Ge4Se3S [P-1, No. 2], Mg incorporated on the Ge sublattice (Mg_Ge), an ordered alloy, on the 2i site with 1 S + 2 Se neighbours at a mean 2.53 Å by r2SCAN+rVV10 → nearest-neighbour Mg–S distance, charge state 0 2.47 Å, off-centre displacement of the Mg atom at charge 0 0.18 Å